PBEsol+SOC gives Ta2MnVPt4 (space group Cmmm) (remark: doubtful: it includes the strain energy of another functional's geometry) an alloy formation enthalpy from the I4/mmm parent compounds TaMnPt<sub>2</sub> and TaVPt<sub>2</sub> of 12.64 meV atom⁻¹.